{"compound": "pristine ruthenium (0001) substrate", "system": "Cl atom (in Cl3W; bonded to W, and to 2 Ru of the surface) of the adsorbed product of the step WCl4* → WCl3* + Cl* (earlier: WCl5 dissociates at its bond to Cl), surface concentration Γ = 0.99 nm⁻²", "method": "r2SCAN+rVV10", "remark": "the product may have lower forms", "bond length d(Cl-W) [Å]": 2.57, "minimum Cl–Ru bond distance to the substrate [Å]": 2.47, "maximum bond length r_max(Cl–Ru_surf) [Å]": 2.53, "height above the topmost non-hydrogen atom of the adsorbate-free surface [Å]": 2.1}
{"compound": "clean (110) surface of RuAl", "system": "Cl atom (in Cl4W; bonded to W, and to Ru of the surface) of reacted WCl6 (split into Cl4W (on Al and Ru) and 2 × Cl (on Al and Ru)), surface concentration Γ = 1.00 nm⁻²", "method": "r2SCAN+rVV10", "remark": "other products may be lower", "bond length d(Cl-W) [Å]": 2.41, "distance from adsorbate Cl to the bonded surface Ru atom [Å]": 2.44, "height above the topmost non-hydrogen atom of the adsorbate-free surface [Å]": 2.6}